Relaxed structures from a DFT study of these cases:
- a regular As-As bond with added NH near the interface of Al2O3 on As-terminated In0.5Ga0.5As(001)
- a regular As-As bond near the interface of Al2O3 on As-terminated In0.5Ga0.5As(001)

They can include metastable forms and reference structures, such as a clean host or a free molecule. Learned potentials proposed many of the starting structures, and made any amorphous part.

A periodic cell (Al58As56Ga24H5In24NO81), relaxed in r2SCAN:
249
Lattice="11.849 0 0 0 11.7451 0 -0.5169 -0.4714 31.2563" pbc="T T T"
As 0.936 0.7 0.241
As 7.966 2.083 0.241
As 4.14 4.676 0.188
As 8.126 7.706 0.267
As 10.639 4.764 0.384
H 5.247 5.695 0.414
As 0.656 6.439 0.488
As 3.49 9.314 0.629
As 9.617 9.663 0.643
In 11.804 2.709 1.577
In 5.808 8.678 1.558
Ga 2.661 11.416 1.608
In 5.733 2.885 1.67
Ga 8.538 11.711 1.738
Ga 9.013 5.872 1.849
Ga 2.624 5.659 1.894
In 11.702 8.546 1.881
As 4.129 1.239 3.002
As 10.098 1.323 3.117
As 7.399 4.35 3.107
As 4.201 7.128 3.172
As 7.282 10.113 3.211
As 1.438 4.052 3.298
As 1.41 10.062 3.296
As 10.155 7.208 3.503
Ga 8.701 2.758 4.576
In 5.674 11.594 4.636
Ga 2.872 2.644 4.664
In 5.73 5.644 4.68
Ga 2.824 8.567 4.667
In 11.602 11.537 4.663
In 11.737 5.572 4.777
Ga 8.676 8.663 4.76
As 1.46 1.194 6.111
As 7.351 1.272 6.077
As 4.15 10.068 6.135
As 4.208 4.105 6.151
As 10.054 4.136 6.155
As 1.488 7.098 6.162
As 7.332 7.117 6.151
As 10.075 10.076 6.195
In 5.797 2.672 7.648
In 11.713 2.67 7.575
Ga 2.835 5.6 7.578
Ga 8.712 5.639 7.613
In 5.752 8.593 7.598
In 11.7 8.555 7.621
Ga 2.786 11.489 7.63
Ga 8.699 11.545 7.581
As 10.112 1.199 9.03
As 1.462 4.151 9.032
As 4.2 7.056 9.031
As 7.37 10.045 9.044
As 4.186 1.194 9.104
As 7.378 4.161 9.111
As 10.094 7.082 9.096
As 1.45 10.007 9.113
Ga 8.78 2.649 10.5
Ga 2.819 2.708 10.521
In -0.148 5.566 10.533
Ga 2.854 8.487 10.508
Ga 8.707 8.575 10.535
In 5.751 5.624 10.571
In 5.789 11.447 10.568
In 11.667 11.482 10.551
As 7.446 1.173 11.977
As 1.432 1.257 11.954
As 10.146 4.041 11.995
As 1.518 6.99 11.963
As 7.349 7.096 12.019
As 4.238 9.902 11.994
As 10.065 10.024 12.03
As 4.178 4.135 12.06
Ga 8.724 5.528 13.345
In -0.103 8.488 13.317
Ga 2.834 11.466 13.261
In 5.866 2.641 13.421
In -0.111 2.641 13.58
Ga 2.803 5.574 13.576
In 5.799 8.499 13.633
Ga 8.75 11.515 13.565
As 4.245 1.082 14.724
As 10.212 6.898 14.682
As 1.399 10.107 14.671
As 7.411 4.126 14.903
As 10.173 1.193 15.134
As 1.472 4.057 15.14
As 4.107 7.051 15.101
As 7.44 10.028 15.056
Ga 9.032 8.416 16.163
Ga 2.75 8.827 16.239
Ga 2.934 2.359 16.333
In 5.618 11.414 16.449
Ga 8.778 2.783 16.477
In 5.722 5.447 16.482
In 11.573 5.556 16.481
In -0.121 11.251 16.494
As 0.769 7.792 17.448
As 7.605 6.948 17.466
H 8.412 0.242 17.822
As 2.06 0.438 17.787
As 7.318 1.291 17.797
As 4.532 3.423 17.816
H 6.479 9.05 17.793
As 10.676 9.268 17.867
As 3.722 10.306 17.963
As 9.985 4.371 18.219
N 6.393 8.146 18.238
H 1.184 7.591 18.893
Al 2.957 4.052 19.421
O 1.344 4.724 19.736
O 9.603 -0.259 19.772
Al -0.179 3.722 19.839
Al 8.456 5.917 19.758
O 0.029 1.927 19.934
O 6.69 6.075 19.965
Al 6.711 8.014 20.013
Al 1.618 1.056 20.122
Al 7.464 1.825 20.218
O 4.535 0.486 20.328
O 6.811 9.784 20.306
Al 10.402 1.053 20.502
O 9.152 2.354 20.521
O 2.705 2.546 20.539
O 8.639 7.632 20.459
O 3.735 5.254 20.558
Al 8.287 10.74 20.574
Al 4.487 2.13 20.663
O 6.111 2.904 20.689
Al 5.623 11.015 20.822
Al 2.038 5.914 21.031
Al 5.326 5.918 21.003
O 7.154 0.297 21.072
O 5.284 7.681 21.212
O 1.198 -0.098 21.327
O 2.527 7.584 21.423
O 8.679 5.052 21.467
O 11.131 3.884 21.561
O 0.3 6.441 21.617
Al 9.782 8.308 21.671
O -0.352 8.962 21.872
O 9.08 9.931 21.927
Al 9.301 3.438 21.953
Al 3.955 8.491 22.085
O 4.629 10.193 22.091
O 10.53 0.751 22.283
O 4.366 2.779 22.436
Al 6.144 3.421 22.444
Al 1 7.892 22.423
Al 0.635 10.448 22.399
O 1.932 4.835 22.498
O 6.171 5.223 22.461
O 7.77 2.653 22.629
Al 0.127 5.025 22.624
Al 2.696 3.303 22.802
Al 7.91 5.969 22.835
O 9.273 7.21 23.003
O 1.94 9.433 23.033
Al 11.387 1.913 23.323
O 1.224 2.488 23.316
Al 9.725 10.887 23.253
O 10.071 3.067 23.633
Al 4.744 11.078 23.649
O 5.861 0.835 23.738
O 4.02 7.797 23.763
O 11.401 10.755 23.857
O 8.456 0.082 24.021
Al 7.462 1.548 23.983
O 1.157 7.379 24.133
O 3.507 0.612 24.166
O 7.052 7.118 24.232
O 6.074 3.233 24.298
O 8.292 4.925 24.324
O 11.411 5.214 24.318
O 6.096 10.103 24.401
Al 4.625 2.027 24.454
O 3.207 3.374 24.624
Al 8.771 7.754 24.633
Al 2.533 8.628 24.608
O 9.023 9.484 24.554
Al 5.353 7.261 24.778
Al 9.912 4.347 24.874
O 3.723 10.046 24.89
O -0.068 1.46 25.01
Al 7.692 10.509 24.98
Al 6.65 4.731 25.054
Al 1.491 2.445 25.221
O 5.074 5.557 25.27
Al 0.771 6.124 25.343
Al -0.151 -0.228 25.417
Al 2.99 -0.222 25.712
O 7.877 1.734 25.786
Al 3.579 4.69 25.822
O 2.44 5.964 25.948
O 9.539 7.015 25.977
Al 5.293 9.916 26.023
O 1.334 10.802 25.962
O 0.959 3.749 26.242
O 2.424 1.376 26.312
O 4.923 2.049 26.274
O 5.302 8.156 26.319
O 9.836 3.511 26.427
O 2.204 8.494 26.359
O 10.294 0.087 26.49
Al 9.507 1.72 26.581
O 7.09 10.31 26.619
Al 6.547 2.415 26.746
O 6.812 4.178 26.71
O 0.265 6.748 26.936
O 4.398 11.193 26.902
Al 10.555 7.602 27.259
O 11.124 9.299 27.286
Al 1.113 9.609 27.374
O 3.48 3.914 27.459
Al 2.121 7.029 27.497
Al 3.488 2.096 27.555
Al 1.099 3.709 27.983
Al 5.195 7.672 28.046
Al 10.605 10.876 28.004
Al 9.681 3.758 28.286
Al 6.75 4.909 28.314
O 3.824 6.58 28.254
Al 7.674 10.067 28.28
O 9.366 1.982 28.353
O 6.886 2.091 28.415
O 6.582 6.641 28.415
O 8.395 8.515 28.393
O 0.448 11.184 28.387
O 1.835 2.185 28.644
O 11.34 4.159 28.664
O 8.453 4.961 28.744
O 1.675 5.351 28.704
O 1.75 8.493 28.691
O 9.033 11.165 28.735
Al 4.739 11.282 28.666
O 4.697 9.214 28.778
O 4.443 1.399 28.918
O 10.323 6.809 28.855
Al 3.615 4.944 28.982
O 6.531 11.232 29.024
Al 8.425 6.901 29.102
Al 7.986 0.864 29.195
O 5.422 4.162 29.193
O 2.967 11.084 29.207
Al -0.095 5.785 29.327
Al 1.54 0.504 29.369
Al 3.057 9.315 29.594
Al 5.665 2.424 29.701
H 9.528 9.39 30.47

A periodic cell (Al58As56Ga24H5In24NO81, charge +2), relaxed in r2SCAN:
249
Lattice="11.849 0 0 0 11.7451 0 -0.5169 -0.4714 31.2563" pbc="T T T"
As 0.914 0.694 0.231
As 4.132 4.686 0.221
As 7.968 2.06 0.277
As 8.114 7.716 0.267
As 10.628 4.78 0.408
H 5.241 5.702 0.448
As 0.647 6.45 0.517
As 3.46 9.307 0.635
As 9.598 9.671 0.656
In 11.793 2.709 1.571
In 5.786 8.689 1.554
Ga 2.637 11.419 1.602
In 5.714 2.891 1.688
Ga 8.52 11.712 1.76
Ga 2.608 5.671 1.917
Ga 8.994 5.892 1.86
In 11.681 8.562 1.891
As 4.096 1.252 3.009
As 10.082 1.339 3.126
As 7.378 4.367 3.115
As 4.177 7.151 3.184
As 7.249 10.123 3.221
As 1.409 4.061 3.307
As 1.388 10.081 3.304
As 10.127 7.232 3.517
Ga 8.679 2.779 4.572
In 5.644 11.613 4.634
Ga 2.844 2.663 4.667
In 5.702 5.662 4.678
Ga 2.797 8.588 4.669
In 11.579 11.557 4.662
In 11.707 5.588 4.772
Ga 8.644 8.689 4.764
As 1.423 1.222 6.121
As 7.316 1.302 6.077
As 4.113 10.1 6.141
As 4.169 4.138 6.156
As 10.016 4.165 6.161
As 1.45 7.124 6.162
As 7.291 7.144 6.157
As 10.033 10.116 6.2
In 5.761 2.709 7.634
In 11.673 2.701 7.567
Ga 2.795 5.633 7.571
Ga 8.665 5.666 7.602
In 5.715 8.631 7.592
In 11.653 8.585 7.594
Ga 2.749 11.523 7.624
Ga 8.662 11.593 7.579
As 1.412 4.189 9.033
As 4.157 7.096 9.03
As 7.321 10.102 9.049
As 4.139 1.247 9.099
As 10.061 1.256 9.052
As 7.334 4.188 9.124
As 10.033 7.128 9.079
As 1.389 10.046 9.098
Ga 8.734 2.701 10.53
Ga 2.772 2.754 10.504
In 11.614 5.596 10.488
Ga 2.787 8.528 10.465
Ga 8.656 8.626 10.507
In 11.627 11.535 10.535
In 5.709 5.666 10.555
In 5.749 11.525 10.553
As 1.416 7.037 11.906
As 4.147 9.989 11.935
As 7.402 1.215 12.04
As 1.371 1.323 11.953
As 10.075 4.126 12.041
As 7.305 7.158 12.012
As 10.021 10.064 12.021
As 4.133 4.183 12.053
Ga 2.786 -0.2 13.238
In -0.146 8.542 13.297
In 5.829 2.728 13.445
Ga 8.678 5.649 13.382
Ga 2.663 5.597 13.472
In 5.704 8.592 13.515
In -0.19 2.679 13.573
Ga 8.759 11.535 13.574
As 1.328 10.188 14.641
As 4.244 1.107 14.71
As 10.192 7 14.762
As 3.93 7.173 14.922
As 7.379 4.259 14.971
As 1.421 4.083 15.12
As 7.338 9.974 15.14
As 10.096 1.255 15.186
In 5.37 5.435 16.215
Ga 2.701 8.94 16.187
Ga 2.934 2.416 16.273
Ga 9.332 8.524 16.446
In -0.237 5.63 16.488
In -0.122 11.35 16.488
In 5.588 11.456 16.491
Ga 8.687 2.856 16.551
As 7.104 7.663 16.667
As 0.864 7.827 17.488
As 2.049 0.515 17.743
As 4.58 3.468 17.722
H 8.401 0.29 17.833
As 7.287 1.322 17.856
As 3.665 10.382 17.945
H 5.213 7.98 17.994
N 6.206 8.148 18.139
As 10.899 9.386 18.09
As 9.965 4.519 18.25
H 1.37 7.595 18.897
Al 3.02 4.007 19.389
O 9.683 -0.219 19.73
O 1.413 4.703 19.724
O 6.852 6.015 19.767
O 0.041 1.992 19.887
Al -0.154 3.786 19.863
Al 6.842 7.974 19.881
Al 8.599 5.802 19.957
Al 1.605 1.077 20.072
O 6.945 9.743 20.186
Al 7.475 1.825 20.297
O 8.744 7.588 20.341
O 4.617 0.403 20.359
O 2.789 2.476 20.399
Al 10.443 1.1 20.498
O 9.169 2.385 20.522
O 3.825 5.226 20.488
Al 8.386 10.742 20.521
O 6.066 2.859 20.718
Al 4.478 2.013 20.797
Al 5.465 5.84 20.845
Al 5.734 10.94 20.81
Al 2.135 5.889 21.015
O 7.231 0.245 21.075
O 5.417 7.613 21.06
O 1.179 -0.081 21.273
O 2.639 7.562 21.399
O 11.17 3.9 21.588
O 8.733 5.03 21.575
O 0.389 6.432 21.58
Al 9.853 8.294 21.633
O -0.29 8.94 21.828
O 9.153 9.918 21.875
Al 9.347 3.396 22.014
Al 4.119 8.394 22.037
O 4.765 10.1 22.078
O 10.553 0.81 22.272
O 6.226 5.212 22.366
Al 1.09 7.897 22.38
Al 0.671 10.447 22.37
O 4.338 2.76 22.479
Al 6.144 3.415 22.466
O 2.004 4.836 22.493
O 7.779 2.628 22.61
Al 0.192 5.046 22.633
Al 7.91 5.961 22.917
Al 2.733 3.35 22.969
O 9.287 7.218 22.958
O 1.968 9.441 23.014
Al 9.743 10.866 23.243
Al 11.417 1.916 23.362
O 1.252 2.513 23.379
Al 4.794 11.038 23.639
O 5.888 0.827 23.709
O 10.093 3.068 23.677
O 4.109 7.763 23.727
O 11.426 10.762 23.814
O 8.49 0.081 24.005
Al 7.485 1.536 23.991
O 1.235 7.354 24.082
O 3.548 0.573 24.169
O 7.097 7.139 24.201
O 6.094 3.221 24.297
O -0.392 5.217 24.321
O 8.299 4.909 24.379
O 6.153 10.108 24.415
Al 4.658 1.982 24.496
O 9.069 9.497 24.521
Al 8.822 7.771 24.608
Al 2.59 8.615 24.576
O 3.263 3.362 24.706
Al 5.41 7.237 24.793
Al 9.954 4.362 24.919
O 3.777 10.01 24.873
O -0.05 1.421 25.031
Al 7.745 10.519 24.999
Al 6.687 4.656 25.143
Al 1.492 2.399 25.295
O 5.14 5.537 25.3
Al 0.812 6.156 25.328
Al -0.138 -0.275 25.41
Al 3.028 -0.267 25.715
O 7.897 1.705 25.797
Al 3.635 4.684 25.887
O 2.464 5.927 25.948
O 9.592 7.001 25.931
O 1.362 10.764 25.932
Al 5.348 9.892 26.031
O 2.466 1.329 26.332
O 4.966 1.996 26.296
O 0.963 3.696 26.299
O 5.351 8.133 26.326
O 2.242 8.46 26.329
O 10.304 0.05 26.485
O 9.855 3.496 26.453
Al 9.536 1.697 26.598
O 7.145 10.289 26.628
Al 6.579 2.34 26.81
O 6.826 4.105 26.779
O 0.293 6.749 26.915
O 4.43 11.145 26.91
Al 10.573 7.583 27.256
O 11.15 9.279 27.266
Al 1.143 9.575 27.35
O 3.53 3.883 27.496
Al 2.143 7.003 27.497
Al 3.511 2.063 27.588
Al 1.107 3.678 28.031
Al 10.638 10.85 28.006
Al 5.218 7.64 28.058
O 3.847 6.541 28.247
Al 9.702 3.724 28.322
Al 7.719 10.026 28.292
O 9.394 1.946 28.369
Al 6.767 4.868 28.374
O 6.602 6.604 28.429
O 8.443 8.469 28.362
O 0.485 11.157 28.367
O 6.92 2.036 28.471
O 1.87 2.155 28.665
O 11.357 4.124 28.717
O 1.687 5.331 28.719
O 1.777 8.467 28.669
Al 4.768 11.235 28.681
O 8.476 4.933 28.773
O 10.352 6.775 28.846
O 4.713 9.176 28.794
O 9.072 11.125 28.757
O 4.476 1.356 28.934
Al 3.632 4.92 29.017
O 6.565 11.177 29.041
Al 8.454 6.871 29.112
Al 8.02 0.812 29.24
O 2.99 11.055 29.214
O 5.444 4.119 29.251
Al 1.562 0.47 29.376
Al -0.08 5.758 29.365
Al 3.067 9.288 29.597
Al 5.686 2.376 29.743
H 9.511 9.408 30.486

A periodic cell (Al58As56Ga24H5In24NO81, charge +2), relaxed in r2SCAN:
249
Lattice="11.849 0 0 0 11.7451 0 -0.5169 -0.4714 31.2563" pbc="T T T"
As 0.912 0.683 0.219
As 4.127 4.673 0.213
As 7.965 2.057 0.28
As 8.109 7.704 0.259
As 10.614 4.754 0.398
H 5.238 5.683 0.457
As 0.633 6.429 0.52
As 3.451 9.288 0.622
As 9.59 9.658 0.66
In 5.774 8.669 1.548
In 11.779 2.687 1.567
Ga 2.624 11.396 1.598
In 5.701 2.868 1.692
Ga 8.981 5.868 1.849
Ga 8.508 11.696 1.762
Ga 2.598 5.649 1.913
In 11.666 8.537 1.9
As 4.081 1.224 3.008
As 10.071 1.319 3.125
As 7.365 4.348 3.115
As 4.165 7.132 3.18
As 7.235 10.098 3.215
As 1.397 4.037 3.3
As 1.376 10.06 3.304
As 10.109 7.2 3.516
Ga 8.665 2.756 4.572
In 5.621 11.574 4.633
Ga 2.824 2.636 4.664
In 5.687 5.643 4.679
Ga 2.783 8.564 4.669
In 11.564 11.534 4.665
In 11.692 5.556 4.771
Ga 8.625 8.66 4.76
As 1.403 1.2 6.125
As 7.308 1.257 6.063
As 4.15 4.112 6.147
As 10.006 4.135 6.167
As 1.436 7.094 6.156
As 7.271 7.128 6.162
As 4.089 10.072 6.156
As 10.02 10.081 6.193
In 5.739 2.657 7.602
In 11.653 2.666 7.587
Ga 2.774 5.601 7.57
Ga 8.652 5.647 7.597
In 5.692 8.603 7.611
In 11.644 8.556 7.589
Ga 2.717 11.498 7.638
Ga 8.65 11.553 7.576
As 1.394 4.164 9.045
As 4.129 7.057 9.038
As 4.117 1.226 9.099
As 10.053 1.193 9.063
As 7.325 4.13 9.07
As 10.03 7.106 9.079
As 1.352 10.02 9.117
As 7.298 10.085 9.061
Ga 2.746 2.719 10.518
Ga 8.717 2.665 10.495
In 5.672 5.551 10.502
In 11.61 5.582 10.508
Ga 2.758 8.502 10.471
Ga 8.646 8.603 10.5
In 5.737 11.529 10.566
In 11.585 11.474 10.601
As 1.391 7.041 11.943
As 7.328 7.011 11.9
As 4.143 9.961 11.923
As 1.384 1.263 11.979
As 7.337 1.29 12.04
As 10.076 4.052 12.004
As 4.104 4.143 12.083
As 9.916 10.047 12.106
Ga 8.668 5.535 13.349
In 5.698 8.412 13.334
In -0.218 8.508 13.343
Ga 2.796 11.489 13.291
Ga 2.681 5.609 13.493
Ga 8.636 -0.087 13.617
In -0.18 2.654 13.566
In 5.793 2.754 13.553
As 10.214 6.799 14.739
As 1.256 10.195 14.655
As 4.307 0.994 14.793
As 7.57 9.684 14.822
As 7.3 4.354 15.042
As 3.95 7.197 14.955
As 1.454 4.048 15.099
As 10.059 1.305 15.192
H 5.473 9.267 15.99
Ga 9.163 8.358 16.22
Ga 2.627 8.944 16.188
Ga 2.972 2.419 16.26
N 6.349 9.605 16.403
Ga 8.654 2.912 16.522
In -0.194 5.547 16.501
In 5.529 5.774 16.477
In -0.244 11.324 16.498
In 5.373 -0.138 16.947
As 6.939 7.976 17.366
As 0.784 7.804 17.457
As 1.917 0.564 17.742
As 4.584 3.577 17.687
H 8.378 0.27 17.83
As 7.324 1.358 17.916
As 10.712 9.271 17.917
As 3.384 10.355 18.093
As 9.96 4.517 18.262
H 1.247 7.623 18.887
Al 3.027 4.035 19.371
O 9.71 -0.193 19.728
O 1.419 4.73 19.728
O 6.871 6.065 19.708
O 0.042 2.038 19.928
Al -0.152 3.824 19.88
Al 6.928 8.002 19.87
Al 8.623 5.818 19.953
Al 1.595 1.117 20.082
O 6.934 9.783 20.092
O 4.656 0.442 20.334
Al 7.5 1.848 20.378
O 2.795 2.503 20.389
O 8.762 7.595 20.387
Al 10.456 1.122 20.508
O 9.194 2.409 20.54
O 3.839 5.258 20.477
Al 8.408 10.754 20.488
O 6.079 2.893 20.711
Al 4.488 2.054 20.769
Al 5.479 5.879 20.806
Al 5.752 10.972 20.809
Al 2.152 5.917 21.009
O 5.453 7.658 21.008
O 7.258 0.241 21.099
O 1.186 -0.039 21.292
O 2.663 7.59 21.39
O 11.17 3.952 21.603
O 8.727 5.051 21.57
O 0.407 6.468 21.574
Al 9.878 8.316 21.655
O -0.274 8.971 21.826
O 9.149 9.933 21.863
Al 9.36 3.43 22.021
Al 4.149 8.419 22.013
O 4.788 10.127 22.068
O 10.554 0.822 22.283
O 6.235 5.254 22.333
Al 1.113 7.93 22.37
Al 0.682 10.478 22.376
O 4.345 2.789 22.464
Al 6.141 3.456 22.455
O 2.018 4.867 22.49
O 7.776 2.64 22.581
Al 0.209 5.089 22.637
Al 7.923 5.992 22.916
Al 2.739 3.374 22.961
O 9.318 7.23 22.974
O 1.983 9.47 23.01
Al 9.75 10.903 23.223
Al 11.425 1.936 23.365
O 1.256 2.542 23.374
Al 4.807 11.062 23.635
O 5.895 0.852 23.7
O 10.093 3.085 23.682
O 4.135 7.789 23.705
O 11.429 10.778 23.814
O 8.497 0.106 24
Al 7.49 1.561 23.984
O 1.254 7.375 24.07
O 3.557 0.594 24.161
O 7.112 7.166 24.19
O 6.106 3.248 24.281
O -0.382 5.242 24.323
O 8.306 4.928 24.372
O 6.167 10.134 24.41
Al 4.666 2.005 24.487
O 9.079 9.519 24.512
Al 8.837 7.794 24.613
Al 2.608 8.638 24.566
O 3.275 3.382 24.697
Al 5.424 7.259 24.783
Al 9.965 4.386 24.923
O 3.792 10.031 24.865
O -0.035 1.437 25.028
Al 7.759 10.541 24.994
Al 6.699 4.673 25.144
Al 1.503 2.418 25.29
O 5.153 5.558 25.29
Al 0.826 6.185 25.323
Al -0.131 -0.259 25.408
Al 3.038 -0.248 25.708
O 7.903 1.729 25.791
Al 3.646 4.703 25.881
O 2.476 5.946 25.942
O 9.598 7.017 25.937
O 1.373 10.781 25.922
Al 5.362 9.912 26.026
O 2.479 1.347 26.326
O 4.978 2.017 26.286
O 0.975 3.712 26.296
O 5.361 8.152 26.317
O 2.258 8.478 26.318
O 10.311 0.072 26.482
O 9.863 3.516 26.454
Al 9.541 1.718 26.597
O 7.159 10.304 26.623
Al 6.587 2.355 26.813
O 6.832 4.121 26.777
O 0.305 6.776 26.907
O 4.44 11.163 26.904
Al 10.583 7.603 27.259
O 11.16 9.3 27.26
Al 1.154 9.594 27.34
O 3.541 3.901 27.49
Al 2.154 7.022 27.492
Al 3.521 2.081 27.584
Al 1.117 3.694 28.028
Al 10.651 10.871 28.004
Al 5.228 7.657 28.05
O 3.857 6.558 28.241
Al 9.711 3.74 28.328
Al 7.733 10.041 28.288
O 9.4 1.962 28.367
Al 6.775 4.887 28.373
O 6.612 6.622 28.416
O 8.46 8.483 28.358
O 0.5 11.178 28.355
O 6.929 2.054 28.473
O 1.881 2.171 28.662
O 11.368 4.138 28.714
O 1.697 5.349 28.714
O 1.788 8.487 28.658
Al 4.779 11.251 28.676
O 8.485 4.951 28.767
O 10.366 6.789 28.846
O 4.723 9.193 28.786
O 9.084 11.14 28.756
O 4.487 1.373 28.926
Al 3.641 4.936 29.015
O 6.576 11.191 29.033
Al 8.466 6.884 29.109
Al 8.027 0.825 29.24
O 3.004 11.071 29.215
O 5.453 4.139 29.25
Al 1.574 0.485 29.374
Al -0.068 5.77 29.367
Al 3.077 9.302 29.592
Al 5.691 2.394 29.746
H 9.51 9.401 30.492
